When SiH2Cl* on CoSi2(111) (Si-terminated) with 9.0 Cl per nm² pre-adsorbed (1.12 nm² cell) is calculated with optB88-vdW//rev-vdW-DF2 (remark: the same calculation in rev-vdW-DF2 missed its lab check on clean surfaces; may include a further rebuilding of the surface), the formation energy relative to SiH4(g), HCl(g) and H2(g) is -0.17 eV and the weakening of adsorption relative to the clean surface (positive if weaker) is 1.55 eV.
When an O vacancy with added 2 F near the interface of SiO2 on Si0.75Ge0.25(001) strained to Si (0.4 Å into the amorphous SiO2 from interface 1) is calculated with HISS (remark: one site in one model; not checked against measurements), the E_b relative to 2 free F atoms (positive if bound), at fixed charge q = +2 is 11.46 eV, the E_b relative to 2 free F atoms (positive if bound), at fixed charge q = 0 is 10.17 eV, the binding energy relative to 2 free F atoms (positive if bound), Fermi level at the VBM of Si0.75Ge0.25 is 10.17 eV, the binding energy relative to 2 free F atoms (positive if bound), Fermi level at mid-gap of Si0.75Ge0.25 is 10.17 eV and the energy gained on binding 2 isolated fluorine atoms, Fermi level at the CBM of Si0.75Ge0.25 is 10.17 eV.
When an O atom (bonded to 1 In and 3 Zn at 1.95 to 2.25 Å) in amorphous In-Zn oxide (In:Zn = 1:5) (defect-free, quenched sample 3) is calculated with r2SCAN (remark: such values missed their lab check; a learned potential made the glass), the oxygen-17 quadrupolar coupling C_Q is 3.76 MHz and the asymmetry parameter of the nuclear quadrupole interaction is 0.34.
We ran harmonic transition-state theory on r2SCAN+rVV10//rev-vdW-DF2 on the reaction MoOCl4* → MoCl4* + O* on Mo/Si-terminated tetragonal MoSi2(110) (remark: the same calculation in rev-vdW-DF2 missed its lab check on barriers; it probably has a faster way to split) and found that its decadic logarithm of the forward rate coefficient in s⁻¹ at 200 °C is 7.1, its decadic logarithm of the forward rate coefficient in s⁻¹ at 300 °C is 8.1, its decadic logarithm of the forward rate coefficient in s⁻¹ at 400 °C is 8.8, its log10 of the reverse rate constant in s⁻¹ at 300 °C, per site at unit coverages is -1.5 and its log10 of the reaction probability per incident gas molecule at 300 °C is 0.0.
When the reaction MnH* + Cl* → Mn vacancy + MnHCl(g) at a top Mn atom (originally bonded to 5 Cl) on MnCl2(10-14) slab (1.58 nm² cell) is calculated with rev-vdW-DF2//r2SCAN+rVV10 (remark: not checked against measurements), the E_des of the etch product is 2.14 eV.
When the reaction NiH(tmeda)Cl* → Ni(tmeda)Cl* + H* on Al-terminated NiAl(100) (tmeda: tetramethylethylenediamine) is calculated with rev-vdW-DF2, the breaking Ni-H bond distance at the TS is 2.93 Å, the abs(ν_imag) at the TS, rigid slab is 443 cm-1, the net Bader charge on the adsorbate in the activated complex is -2.52 e and the zero-point energy contribution to the forward activation barrier is -0.07 eV.
When the Ti_Zr defect in monoclinic O2Zr (net spin 0 μB at charge 0 and 1 μB at charge -1) is calculated with HISS (remark: the host also self-traps holes; such barriers missed their lab check, and real ones can be far lower), the classical activation energy for hole capture at charge -1, from the CC diagram is 2.24 eV and the Marcus hole-capture barrier, q = -1 is 1.61 eV.
When the oxidative reaction of H2O2 with the Si–H bond of the silicon model cluster SiH(SiH3)2–H in aqueous medium (4 further explicit waters, etchant at 1 mol/L, multistep oxidation) is calculated with LC-ωPBE-D3(BJ)/SMD//B3LYP-D4 (remark: this method missed its lab check; the change with temperature is unreliable), the log₁₀(k_TST/s⁻¹) per bond (80 °C, [etchant] = 1 M) is -12.9.
We ran r2SCAN on a nearest-neighbor Au_Si–Li_i pair in Si (net spin 3 μB at charge +1 and 2 μB at charge 0) (remark: the spin is unsure) and found that its total mass-weighted distortion ΔQ (+1/0) is 1.00 amu^½ Å and its ΔR_max between charge states +1 and 0 is 0.05 Å.
When Co_i in amorphous TiSi2O6 (charge 0, mean over cells) is calculated with PBEsol on r2SCAN geometries (remark: not checked against measurements; a learned potential made the glass; charge or spin leaves the guest in some cells), the energy barrier to migrate 10 Å from the most stable site is 1.58 eV.
When a Si vacancy near the Si2N2O/Si(001) interface (3.5 Å into the Si from interface 2, at a site bonded to 4 Si) is calculated with r2SCAN (remark: one site in one model; a nearby site is lower; a lower state of another sort isn't counted; includes a wider rearrangement of the stack; the carrier is trapped on other atoms nearby; its rebonding leaves an atom further out short of a bond; not converged with the cell's size; the same calculation in HSE06 missed its lab check), the effective U for charge state 0 is 0.14 eV.
When the Rh_Y defect in Al5O12Y3 garnet is calculated with DD-RSH-CAM (remark: this charge state isn't settled), the nearest-neighbour distance d_NN of Rh (neighbour: O), charge +4 is 1.95 Å, the displacement of Rh from the lattice site in charge state +4 is 0.53 Å, the nearest-neighbour distance d_NN of Rh (neighbour: O), charge +3 is 1.95 Å and the displacement of Rh from the lattice site in charge state +3 is 0.50 Å.
When the reaction Ru(CH2CHCHCH2)(PhEt)* → Ru(cyclo[C(CH2CH2)CHCHCHCHCH])(CH2CHCHCH2)* + H* on Ru(10-15) precovered with 11.8 H per nm² (1.69 nm² cell, PhEt: ethylbenzene) is calculated with harmonic transition-state theory on optB88-vdW//rev-vdW-DF2 (remark: the same calculation in rev-vdW-DF2 missed its lab check on clean surfaces' barriers; may be too fast, as any rise to the separated fragments isn't counted), the log10(reaction probability per collision from the gas) at 300 °C, site blocking by the layer ignored is 0.0.
When a copper adatom on molybdenum (211) is calculated with transition-state theory on r2SCAN+rVV10 (remark: this method missed its lab check on barriers; the slab's magnetism may be an artefact; the prefactor is assumed, and may be tenfold off), the rate constant k_ex(25 °C) per path for exchange with a surface atom is 1.3e-17 s⁻¹, the rate constant k_ex(100 °C) per path for exchange with a surface atom is 9.7e-12 s⁻¹, the rate constant k_ex(250 °C) per path for exchange with a surface atom is 4.9e-05 s⁻¹ and the rate constant k_ex(400 °C) per path for exchange with a surface atom is 0.26 s⁻¹.
When a Cl atom (in Cl5W; bonded to W, and to Al of the surface; Cl-W 2.87 Å, Cl-surface Al 2.23 Å) of reacted WCl6 (split into Cl5OW (with O from the slab, on Al) and Cl (on Al)) on clean α-Al2O3(0001) (coverage 0.73 per nm²) is calculated with HSE06 ΔSCF on r2SCAN+rVV10 geometries (remark: its lab check passed, but had no case like this; other products may be lower), the E_B(Cl 2p3/2) (adsorbate-free surface E_vac = 0, calibrated to one experimental line) is 203.86 eV.
We ran r2SCAN on interstitial N at the threading screw (c-type) dislocation in hexagonal AlN (P63mc, No. 186) (Burgers vector [0001], line along [0001], lowest core structure found, one defect per 10.0 Å of line) (remark: not checked against measurements) and found that its +1/-1 charge-state transition energy at the dislocation core, referenced to the bulk valence band edge is 1.94 eV, its bulk defect level (+1/0) above E_v is 1.67 eV, its bulk defect level (0/-1) above E_v is 2.13 eV and its bulk defect level (-1/-3) above E_v is 4.38 eV.
We ran ωB97M-V/SMD//B3LYP-D4 on the breaking of the Sc-O bond by aqueous F⁻ in scandium silicate modeled as the cluster Sc(OH)2(H2O)-OSi(OH)3 (3 further explicit waters, etchant at 1 mol/L, a path on which the metal first binds the new group) (remark: this method missed its lab check; includes the metal's uptake of water; the metal may hold too few waters; forms with a further bridge, which can be much lower, were left out) and found that its product complex (PC) electronic energy relative to infinitely separated reactants is -131.1 kJ/mol.
When an O atom (bonded to 3 In and 1 Zn; 3.68 Å from the defect) at interstitial H (charge -1; as H on metal; nearest metals Zn at 1.7 Å, Zn at 2.0 Å, In at 2.0 Å, In at 2.8 Å and Zn at 3.3 Å) in amorphous In-Zn-O with In:Zn = 1:2 is calculated with LAK on r2SCAN geometries (remark: such values missed their lab check; a learned potential made the glass; it may ionize in a larger cell; usually not the lowest form at this charge), the oxygen-17 quadrupolar coupling C_Q is -2.56 MHz.
We ran LAK on r2SCAN geometries on an O atom (bonded to 1 Ga and 3 Zn; 3.25 Å from the defect) at an O vacancy holding one H (charge +1; as H on metal; the missing O was bonded to 4 Zn; nearest metals Zn at 1.8 Å, Zn at 1.9 Å, Zn at 2.6 Å, Zn at 2.7 Å and Zn at 3.1 Å) in amorphous Ga-Zn-O with Ga:Zn = 1:5 (remark: such values missed their lab check; a learned potential made the glass; the sign means little, as η is near 1) and found that its oxygen-17 quadrupolar coupling C_Q is -2.69 MHz.
When an O atom (neighbours Ga at 1.86 Å (which has 4 O), Ga at 1.88 Å (4 O), In at 2.10 Å (6 O); 2.23 Å from the defect) at an O vacancy (charge 0; the missing O was bonded to 3 In and 1 Ga; nearest metals In at 1.7 Å, Ga at 2.1 Å, In at 2.3 Å, In at 2.4 Å and Ga at 3.0 Å) in amorphous In-Ga oxide (In:Ga = 1:2) is calculated with HSE06 ΔSCF on r2SCAN geometries (remark: not checked against measurements; a learned potential made the glass), the XPS chemical shift ΔE_b of the O 1s level relative to its mean in the defect-free film is 0.63 eV.
We ran r2SCAN on the Bi_C defect in orthorhombic CN4Si2 (Aea2, No. 41) and found that its nearest-neighbour distance d_NN of Bi (neighbour: N), charge -3 is 2.07 Å and its displacement of Bi from the lattice site in charge state -3 is 1.02 Å.
We ran r2SCAN on Au on Ge's site in rutile GeO2 (P42/mnm) (charge +1, atom: O with 2 Ge at 1.88 to 1.93 Å and 1 Au at 1.97 Å, 2.0 Å from the defect) and found that its ground-state partial charge on oxygen from Bader analysis is -1.06 e and its shift in the QTAIM atomic charge of O from its value in the defect-free crystal is 0.23 e.
When the reaction B2H6 → H* + B2H5* (dissociative adsorption) on adsorbate-free Pt(111) (1.07 nm² cell) is calculated with r2SCAN+rVV10 (remark: this method missed its lab check on barriers; no saddle was found), the barrier height with respect to the start of the path is 0.00 eV.
When a nearest-neighbor Fe_Ga–Mg_Ga pair in monoclinic Ga2O3 (in its lowest form at each charge) is calculated with HSE06 (remark: the supercell may bias an open shell's anisotropy; not checked against measurements), the strain derivative of the defect formation energy, dE_f/dε, for biaxial tension in the (001) plane, q = -1, E_F at the VBM is -80 meV/% and the strain coefficient of the formation energy for uniaxial stress along [100], tension positive, charge state q = -1, E_F = VBM is -24 meV/%.